DFT results

monoclinic LaSbO3 (P21/m) was studied in r²SCAN+rVV10, where its atomic volume equals 15.6 A^3/atom.
orthorhombic Na3Ba2SrAs2P (Amm2) was studied in r²SCAN+rVV10, where its atomic volume equals 28.3 A^3/atom.